Simulation summary

Formula  Symmetry  Case  Theory  Result
BaRhCu2 intermetallic  R3m  -  DFT (r2SCAN)  magnetization M 0.00 μB per atom
Li2MgH4  Pbam  -  r2SCAN+rVV10  magnetization M 0.00 μB per atom
thallium niobium chloride (TlNbCl6)  C2/c  -  AMSET (on r2SCAN's bands)  electron drift mobility in the photodiode 1.4 cm2/V·s; μh (photodiode) 0.2 cm2/V·s
hafnium antimonide (HfSb)  P213  -  DFT (r2SCAN)  density ρ 11.29 g/cm3; crystal binding energy relative to isolated atoms 5.07 eV/atom; density of states at the Fermi energy 0.396 per eV per atom
lanthanum scandium silicide (LaScSi)  I4/mmm  -  DFT (r2SCAN)  maximum on-site magnetic moment 0.25 μB; magnetization 0.15 T; magnitude of the spin polarisation P at the Fermi energy 61 %; lowest energy among non-FM spin configurations, referenced to FM 7 meV per magnetic atom
osmium germanide (Os2Ge3)  P-4c2  -  DFT (r2SCAN)  calculated band gap 1.02 eV
hafnium selenide (Hf2Se)  P63/mmc  -  r2SCAN, with independent particles  imaginary refractive index k of the film at 365 nm 1.88; n_film(365 nm) 3.01
niobium boride (Nb3B2)  P4/mbm  -  G0W0 from r2SCAN  excited-electron lifetime at 2 eV from one-shot GW 17.0 fs; electron IMFP at 2 eV (G0W0) 8.9 nm; electron IMFP at 5 eV (G0W0) 0.9 nm; hot-hole lifetime at 2 eV (G0W0) 9.7 fs; G0W0 hole inelastic mean free path at 2 eV 2.6 nm
strontium hafnium titanium oxide (Sr4Hf3TiO12)  P-1  -  DFT (r2SCAN)  ΔEf -3.59 eV/atom
ZrOSe  P213  -  DFT (r2SCAN)  electronic part of the relative permittivity at the r²SCAN level 8.21
barium titanium niobium oxide (Ba7Ti2Nb4O21)  R-3m  -  hybrid DFT (HSE06)  calculated band gap 4.03 eV
MgB2O4  C2/c  -  r2SCAN+rVV10  minimum optical vibrational frequency 236 cm-1; maximum zone-center phonon frequency with LO-TO splitting 1295 cm-1; summed width of the hyperbolic frequency windows 521 cm-1; lowest polar phonon frequency 280 cm-1
Li2NiO3  C2/m  -  DFT (r2SCAN)  magnetization M 0.00 μB per atom
Mn6RhPt intermetallic  P4/mmm  -  DFT (r2SCAN)  density ρ 9.18 g/cm3; energy above the convex hull of competing phases 14 meV atom⁻¹; crystal binding energy relative to isolated atoms 4.20 eV/atom; density of states at the Fermi energy 0.38 per eV per atom
CuAu-ordered In0.5Ga0.5Sb  -  -  HSEsol  atomic volume 30.9 Å^3/atom
NiSbO4  Cmmm  -  DFT (r2SCAN)  maximum on-site magnetic moment 1.00 μB; magnetization 0.19 T; magnitude of the spin polarisation P at the Fermi energy 100 %; lowest energy among non-FM spin configurations, referenced to FM 13 meV per magnetic atom
rubidium antimonide (RbSb)  P212121  temperature: 600, carriers: holes, doping: 19  DFT (r2SCAN)  ratio of the maximum p-type power factor along the best axis to the worst-axis power factor at the same carrier concentration (AMSET, 600 K) 24.5; dimensionless figure of merit at 600 K, optimized over hole concentration, for an assumed phonon thermal conductivity 0.19; valence-band deformation potential 0.9 eV; high-frequency dielectric constant used as input to AMSET 6.9; ε_static as supplied to AMSET 10.5; effective polar phonon energy 9 meV
indium hafnium sulfide (In2HfS3)  P21/m  -  HSEsol  calculated Eg (direct) 0.66 eV; density ρ 5.78 g/cm3; energy above the convex hull of competing phases 46 meV atom⁻¹
scandium silicide (Sc5Si6)  Cmmm  -  phonons alone in r2SCAN, at 300 K  electron λ_mfp (300 K, r2SCAN, any SOC correction applied) 8.7 nm; phonon-limited electrical resistivity at room temperature (r2SCAN, including any spin-orbit correction) 25.03 μΩ-cm
GeTe2  P-3m1  -  r2SCAN+rVV10  magnetization M 0.00 μB per atom
Ba2CuGeSi2  Imm2  -  r2SCAN+rVV10  modulus of rigidity 37 GPa; Young's modulus (Y) 91 GPa
RbYP4O12  C2/c  -  r2SCAN+rVV10  density ρ 3.48 g/cm3; energy above the convex hull of competing phases 8 meV atom⁻¹; crystal binding energy relative to isolated atoms 5.68 eV/atom
calcium gold silicide (Ca2Au6Si3)  R-3c  (10-14) surface  DFT (r2SCAN)  E_surf 0.78 J/m²
Pm2SCl2  R-3m  -  DFT (r2SCAN)  variation of reflectance R with polarisation at 633 nm 8 points